Computed values

Within HSE06, Nb (space group Fddd) (remark: without LO-TO splitting) is found to have a highest zone-center phonon of 224 cm⁻¹.
ZrSn₂S₃Se₃ (space group P3m1) was studied in r²SCAN+D3(BJ)-ATM (remark: without LO-TO splitting), where its highest zone-center phonon equals 331 cm⁻¹.
Within r2SCAN, YAgSi (space group P-6m2) is found to have a lowest optical phonon at the zone centre (negative if imaginary) of 103.6 cm⁻¹.
dihafnium silicide (Hf₂Si) (space group I4/mcm) (uniaxially strained by +2% along [110]) was studied in r2SCAN (remark: without LO-TO splitting), where its highest zone-center phonon equals 346 cm⁻¹.